Calculations on layered hexagonal Al0.67Sc0.33N doped with 8.33 cat% In, held flat (stress-free, Al28Sc16In4N48 SQS supercell, one configuration) with HSE06 on r²SCAN+rVV10 geometries (remark: not checked against measurements) yield an energy relative to the wurtzite phase of 99.7 meV per formula unit.
With r²SCAN, we obtain for NaCl-type Al0.75Sc0.25N with Ga substituting 16.7% of the cations (stress-free, Al28Sc12Ga8N48 SQS supercell, one configuration) (remark: the same calculation in r2SCAN+rVV10 missed its lab check) an energy relative to the wurtzite phase of 288.4 meV per formula unit.
With PBEsol, we obtain for NaCl-type GaN with Sc substituting 45.8% of the cations (stress-free, Ga26Sc22N48 SQS supercell, one configuration) (remark: the same calculation in r2SCAN+rVV10 missed its lab check) an energy relative to the wurtzite phase of 166.2 meV per formula unit.
Calculations on zinc-blende-type GaN alloyed with Mg and Ti at cation fractions of 16.7% and 16.7%, respectively (stress-free, Ga32Mg8Ti8N48 SQS supercell, one configuration) with PBEsol (remark: not checked against measurements) yield an energy relative to the wurtzite phase of 13.2 meV per formula unit.
With HSE06 on r²SCAN+rVV10 geometries, we obtain for cubic zinc-blende AlN with 8.33% of the cations substituted by Gd (stress-free, Al44Gd4N48 SQS supercell, one configuration) (remark: not checked against measurements) an energy relative to the wurtzite phase of 60.7 meV per formula unit.
With LDA, we obtain for layered hexagonal ZnO doped with 41.7 cat% Be, held flat (stress-free, Zn28Be20O48 SQS supercell, one configuration) (remark: not checked against measurements) an energy relative to the wurtzite phase of 239.9 meV per formula unit.
Calculations on ZB Al0.67Sc0.33N with O at 12.5% of the anion sites and charge-balancing vacancies at 4.17% of the cation sites (stress-free, Al30Sc16N42O6 SQS supercell, one configuration) with HSE06 on r²SCAN+rVV10 geometries (remark: not checked against measurements) yield an energy relative to the wurtzite phase of 113.4 meV per formula unit.
With HSE06 on r²SCAN+rVV10 geometries, we obtain for layered hexagonal Al0.75Sc0.25N doped with 4.17 cat% Y, held flat (stress-free, Al34Sc12Y2N48 SQS supercell, one configuration) (remark: not checked against measurements) an energy relative to the wurtzite phase of 125.7 meV per formula unit.
Calculations on rock salt Ga0.75Sc0.25N with Al on 25% of the cation sites (stress-free, one quasi-random Ga24Sc12Al12N48 cell) with r²SCAN (remark: the same calculation in r2SCAN+rVV10 missed its lab check) yield an energy relative to the wurtzite phase of 434.3 meV per formula unit.
Calculations on cubic zinc-blende AlN with 25% of the cations substituted by B (stress-free, Al36B12N48 SQS supercell, one configuration) with r²SCAN (remark: not checked against measurements) yield an energy relative to the wurtzite phase of 21.3 meV per formula unit.
With r²SCAN+rVV10, we obtain for layered hexagonal AlN (constrained planar) with 33.3% of the cations replaced by Sc in complete columns along the c axis (σ = 0, Al32Sc16N48 supercell) (remark: not checked against measurements) an energy relative to the wurtzite phase of 108.5 meV per formula unit.
With r²SCAN, we obtain for Ga0.75Sc0.25N:O in the held-flat layered hexagonal structure, O on 6.25% of anion sites, compensating cation vacancies on 2.08% of cation sites (stress-free, Ga35Sc12N45O3 SQS supercell, one configuration) (remark: not checked against measurements) an energy relative to the wurtzite phase of 254.5 meV per formula unit.
Calculations on zinc-blende-type GaN alloyed with Ca and Ti at cation fractions of 12.5% and 12.5%, respectively (stress-free, Ga36Ca6Ti6N48 SQS supercell, one configuration) with r²SCAN (remark: not checked against measurements; sensitive to the k-mesh or electronic state) yield an energy relative to the wurtzite phase of 20.0 meV per formula unit.
Calculations on rock salt AlN with Y on 25% of the cation sites (stress-free, one quasi-random Al36Y12N48 cell) with r²SCAN (remark: the same calculation in r2SCAN+rVV10 missed its lab check) yield an energy relative to the wurtzite phase of 415.2 meV per formula unit.
Calculations on zinc blende AlN with Cr on 16.7% of the cation sites (stress-free, one quasi-random Al40Cr8N48 cell) with PBEsol (remark: not checked against measurements) yield an energy relative to the wurtzite phase of -1.4 meV per formula unit.
With PBEsol, we obtain for cubic zinc-blende AlN with 16.7% of the cations substituted by Y (stress-free, Al40Y8N48 SQS supercell, one configuration) (remark: not checked against measurements) an energy relative to the wurtzite phase of -6.8 meV per formula unit.
With r²SCAN+rVV10, we obtain for Mg-doped zincblende GaN (6.25% cation substitution) with charge-compensating vacancies on 2.08% of the N sites (stress-free, Ga45Mg3N47 SQS supercell, one configuration) (remark: not checked against measurements) an energy relative to the wurtzite phase of 14.7 meV per formula unit.
Calculations on zinc-blende-type GaN alloyed with Mg and Si at cation fractions of 8.33% and 8.33%, respectively (stress-free, Ga40Mg4Si4N48 SQS supercell, one configuration) with r²SCAN (remark: not checked against measurements) yield an energy relative to the wurtzite phase of -7.0 meV per formula unit.
With r²SCAN+rVV10, we obtain for rock salt Ga0.75Sc0.25N with Y on 2.08% of the cation sites (stress-free, one quasi-random Ga35Sc12YN48 cell) (remark: this method missed its lab check) an energy relative to the wurtzite phase of 455.2 meV per formula unit.
Calculations on cubic zinc-blende GaN with 50% of the cations substituted by Y (stress-free, Ga24Y24N48 SQS supercell, one configuration) with r²SCAN (remark: not checked against measurements) yield an energy relative to the wurtzite phase of 134.6 meV per formula unit.
With LDA, we obtain for rocksalt-structured AlN with 25% of its cation sites taken by Mg and 25% by Zr (stress-free, Al24Mg12Zr12N48 SQS supercell, one configuration) (remark: the same calculation in r2SCAN+rVV10 missed its lab check) an energy relative to the wurtzite phase of -36.3 meV per formula unit.
With r²SCAN+rVV10, we obtain for hexagonal Al0.67Sc0.33N (layered, basal planes fixed flat) with 18.8% Ca cation-site occupancy and a compensating N-site vacancy fraction of 6.25% (stress-free, Al23Sc16Ca9N45 SQS supercell, one configuration) (remark: not checked against measurements) an energy relative to the wurtzite phase of 56.7 meV per formula unit.
Calculations on layered hexagonal (held flat) AlN with Sc on 50% of the cation sites, with the dopants filling whole columns along c (stress-free, Al24Sc24N48 cell) with PBEsol (remark: not checked against measurements) yield an energy relative to the wurtzite phase of 12.3 meV per formula unit.
With r²SCAN+rVV10, we obtain for Zn-doped rocksalt GaN with 18.8% cation substitution and charge-compensating vacancies on 6.25% of the nitrogen sites (stress-free, Ga39Zn9N45 SQS supercell, one configuration) (remark: this method missed its lab check) an energy relative to the wurtzite phase of 638.3 meV per formula unit.